cubic carbon (C) [Fd-3m], in shear on (110) along [1-10], other stresses relaxed by r²SCAN (remark: not checked against measurements; another distortion may set in much earlier) → γ_eng at τ_peak 40.2 %
orthorhombic titanium disilicide (TiSi2) [Fddd], C54 structure, axes b < a < c, in shear on (011) along [0-11], other stresses relaxed by RPBE (remark: not checked against measurements) → γ_eng at τ_peak 24.5 %